crystal	case	theory	result
Si(111):H (1 H per top Si)	etch step (*Si)SiCl3 + H2O(g) → *SiH + SiCl3(OH)(g) (H2O breaking the last Si-Si back bond), cell area 1.15 nm²	r²SCAN+rVV10	ΔZPE‡ (relative to the adsorbed state) -0.06 eV; zero-point correction to the barrier measured from the separated reactants -0.03 eV; zero-point energy correction to the adsorption energy prior to reaction 0.03 eV; ZPE(separated products) − ZPE(separated reactants) -0.02 eV
hydroxylated α-cristobalite SiO₂(101) (4.9 OH/nm², single silanols)	etch step (*O)3Si(OCH3) + HF(g) → (*O)2SiF(OCH3) + *OH (HF breaking the Si-O back bond), cell area 1.63 nm²	r²SCAN+rVV10	ΔZPE‡ (relative to the adsorbed state) -0.06 eV; zero-point correction to the barrier measured from the separated reactants 0.02 eV; zero-point energy correction to the adsorption energy prior to reaction 0.08 eV; zero-point energy correction to the reaction energy relative to the separated reactants 0.10 eV